C2 Ge1 Si3 (I-4m2) by PET-MAD-S 1.6 (machine-learned potential) -> bulk modulus 163 GPa
theta-Al<sub>2</sub>Cu, (100)-oriented surface, 12.0 Å film by PBE -> work function 4.33 eV
Al1 Co1 Cu1 (F-43m), (110)-oriented surface, 5.8 Å film by PBE (remark: doubtful) -> net moment 0.25 μB per atom
Al1 In5 N6 (P3m1), neutral nitrogen-site vacancy (VN) (site 6 of 6), 36-atom cell, from the pure elements by PBE (remark: doubtful: it includes the strain energy of another functional's geometry) -> defect formation energy 2.14 eV
monoclinic KO<sub>3</sub>Cl, (010)-oriented surface, 5.6 Å film by LDA -> electron affinity 1.70 eV
As1 Ga2 In1 Sb2 (P3m1), neutral arsenic self-interstitial (As<sub>i</sub>), 24-atom cell, from the pure elements by PBEsol -> defect formation energy 1.81 eV
Cd2 S1 Se2 Zn1 (I-4m2), (100)-oriented surface, 6.3 Å film by PBE -> ionization potential 5.66 eV
Al5 Mg1, slab cut parallel to the (010) plane, about 7 Å thick ({110} on the underlying cubic axes), with Si for the outermost Al by r²SCAN+SOC -> work function 3.88 eV
Co1 Ge1 Pt1 Si1 (P4mm), (110)-oriented surface, 7.0 Å film by PBEsol -> work function 4.96 eV
auricupride (Cu<sub>3</sub>Au), (111)-oriented surface, 6.4 Å film by optB86b-vdW (remark: doubtful: it includes the strain energy of another functional's geometry) -> surface energy 1.47 J/m²
HfTi3O8 (P-4m2), neutral Hf vacancy, 48-atom cell, from the pure elements by RPBE (remark: doubtful: it includes the strain energy of another functional's geometry) -> defect formation energy 15.21 eV
C1 N1 Na1 O1 (R3m), neutral nitrogen-site vacancy (VN), 52-atom cell by r²SCAN -> mean outward shift of the defect site's first shell of neighbours -0.371 Å, largest shift of a host atom 0.371 Å